Computed values

At the r²SCAN+rVV10 level, the reaction Hf(NMe2)4 → C8H23HfN4* + H* (by C-H scission; Hf(NMe2)4 = tetrakis(dimethylamido)hafnium) at a full inhibitor layer of CF3COOH (bound by CF3COOH → C2O2F3* + ½ H2; 6.3 per nm²) on Ru (0001), bare (1.57 nm² of surface per supercell) (remark: other bonds change too; the inhibitors move aside, over an unknown barrier) shows a reacting C-H distance at the transition state of 1.58 Å, a reacting H-Ru distance at the transition state of 1.96 Å and a reacting C-Ru distance at the transition state of 2.51 Å.
According to r²SCAN+rVV10, the reaction Ru(EtCp)2 → C14H17Ru* + H* (by C-H scission; Ru(EtCp)2 = bis(ethylcyclopentadienyl)ruthenium) at a full inhibitor layer of 3-hexyne (bound by hexyne → C6H9* + ½ H2; 3.4 per nm²) on bare W(110) (1.48 nm² cell) (remark: an unconfirmed saddle) has a reacting C-H distance at the transition state of 1.51 Å, a reacting H-W distance at the transition state of 2.21 Å and a reacting C-W distance at the transition state of 2.43 Å.